{"compound": "SnBiS", "space_group": "#12", "system": "at 6 GPa", "method": "LDA", "density of states within about 0.2 eV of the Fermi energy [states/eV per atom]": 0.224}
{"compound": "Fe4Ga", "space_group": "#87", "method": "optB88-vdW", "density of states within about 0.2 eV of the Fermi energy [states/eV per atom]": 0.859, "spin polarisation of the electronic states near the Fermi level [%]": -17.66, "largest on-site spin moment [μB]": 2.163}
{"compound": "AcAgTeO6", "space_group": "#149", "method": "PBEsol", "remark": "doubtful: a missing or small moment may come from starting with too little spin, or none", "density of states within about 0.2 eV of the Fermi energy [states/eV per atom]": 0.908}
{"compound": "Cu2AgSn6", "space_group": "C2/m", "system": "on the lattice of Au2AgSn6", "method": "LDA", "remark": "doubtful: the k-mesh, or the interpolation on it, may be too coarse", "density of states within about 0.2 eV of the Fermi energy [states/eV per atom]": 0.418}
{"compound": "In3AlN3P", "space_group": "P3m1", "method": "MS2", "density of states within about 0.2 eV of the Fermi energy [states/eV per atom]": 0.086}
{"compound": "ordered ScTiP0.5Sb0.5", "space_group": "#107", "method": "r²SCAN+rVV10", "density of states within about 0.2 eV of the Fermi energy [states/eV per atom]": 0.947}
{"compound": "Hg3WN4", "space_group": "#121", "method": "PBEsol", "density of states within about 0.2 eV of the Fermi energy [states/eV per atom]": 0.141}
{"compound": "CaPdSi2Ge", "space_group": "I4mm", "system": "on the lattice of CaPdGa2Ge", "method": "r2SCAN", "density of states within about 0.2 eV of the Fermi energy [states/eV per atom]": 0.207}
{"compound": "ordered In2S2Se0.5Te0.5", "space_group": "#12", "method": "LDA", "density of states within about 0.2 eV of the Fermi energy [states/eV per atom]": 0.425}
{"compound": "SnMoS2Se2", "space_group": "#6", "system": "at 8 GPa", "method": "r2SCAN", "density of states within about 0.2 eV of the Fermi energy [states/eV per atom]": 0.426}
{"compound": "ordered Ta0.5Nb0.5W0.5Mo0.5", "space_group": "#216", "system": "+2.25% uniaxial strain along [001]", "method": "MS2", "density of states within about 0.2 eV of the Fermi energy [states/eV per atom]": 0.621, "⟨vF⟩ [10⁵ m/s]": 7.592, "E(ε) − E(0) [meV atom⁻¹]": 6.491, "uniaxial normal stress (compression negative) [GPa]": 5.832}
{"compound": "Ni2In", "space_group": "#63", "method": "LDA", "density of states within about 0.2 eV of the Fermi energy [states/eV per atom]": 0.732}
{"compound": "Fe5Co2Pd", "space_group": "#119", "system": "+0.5% biaxial strain in the (001) plane", "method": "PBEsol", "density of states within about 0.2 eV of the Fermi energy [states/eV per atom]": 0.953, "spin polarisation of the electronic states near the Fermi level [%]": -57.20, "largest on-site spin moment [μB]": 2.665, "E(ε) − E(0) [meV atom⁻¹]": 0.174, "mean in-plane normal stress in the tension-positive convention [GPa]": 0.732}
{"compound": "UCo4Ga", "space_group": "F-43m", "method": "HSE06", "density of states within about 0.2 eV of the Fermi energy [states/eV per atom]": 0.565}
{"compound": "Fe3Rh2", "space_group": "#123", "method": "r2SCAN", "density of states within about 0.2 eV of the Fermi energy [states/eV per atom]": 0.460, "spin polarisation of the electronic states near the Fermi level [%]": -58.55, "largest on-site spin moment [μB]": 3.511}
{"compound": "ZrNbSe4", "space_group": "#10", "system": "+1.5% uniaxial strain along [001]", "method": "LDA", "density of states within about 0.2 eV of the Fermi energy [states/eV per atom]": 0.471}
{"compound": "W2NbGe2", "space_group": "#127", "system": "on the lattice of Hf2NbGe2", "method": "PBEsol", "density of states within about 0.2 eV of the Fermi energy [states/eV per atom]": 0.872}
{"compound": "Ti2MoN3", "space_group": "#71", "system": "at 6 GPa", "method": "LAK", "density of states within about 0.2 eV of the Fermi energy [states/eV per atom]": 0.397}
{"compound": "Co4Ru5", "space_group": "#139", "method": "SOGGA", "density of states within about 0.2 eV of the Fermi energy [states/eV per atom]": 1.210}
{"compound": "Hf3V2C3N2", "space_group": "#139", "method": "PBEsol", "density of states within about 0.2 eV of the Fermi energy [states/eV per atom]": 0.472, "Hill-averaged shear modulus GH [GPa]": 183.3, "VRH-averaged elastic modulus E [GPa]": 448.0, "C11 [GPa]": 536.1, "C12 [GPa]": 194.6, "C13 [GPa]": 111.1}
{"compound": "Sc3Se2S2", "space_group": "#12", "method": "AM05", "density of states within about 0.2 eV of the Fermi energy [states/eV per atom]": 0.456}
{"compound": "V3NbAl2N2", "space_group": "#156", "system": "-1.5% biaxial strain in the (11-20) plane", "method": "r2SCAN", "density of states within about 0.2 eV of the Fermi energy [states/eV per atom]": 0.539, "E(ε) − E(0) [meV atom⁻¹]": 7.006, "mean in-plane normal stress in the tension-positive convention [GPa]": -6.197}
{"compound": "1T-VSe2", "space_group": "#164", "system": "at 0.5 GPa", "method": "optB88-vdW", "density of states within about 0.2 eV of the Fermi energy [states/eV per atom]": 0.646, "⟨vF⟩ [10⁵ m/s]": 1.690, "spin polarisation of the electronic states near the Fermi level [%]": 61.44, "Hill-averaged shear modulus GH [GPa]": 23.49, "VRH-averaged elastic modulus E [GPa]": 58.89, "C11 [GPa]": 97.41}
{"compound": "PtB", "space_group": "#63", "method": "HSE06", "density of states within about 0.2 eV of the Fermi energy [states/eV per atom]": 0.268, "⟨vF⟩ [10⁵ m/s]": 7.346}